[rev-vdW-DF2] CO on Ir(111) in the presence of 7.8 nm⁻² of preadsorbed CO, A = 1.03 nm² (remark: the layer rearranges into a higher form than its reference, and a lower one may exist): d(C_ads–Ir_surf), shortest = 1.85 Å, internal C-O bond length of the adsorbate = 1.16 Å